First-principles data

formula	symmetry	method	remark	formation energy referenced to the P2/c phases of KMgCuSe2 and KMgAgSe2 [meV/atom]
triclinic K2Mg2CuAgSe4	P-1, no. 2	LDA	doubtful: it includes the strain energy of another functional's geometry	-0.918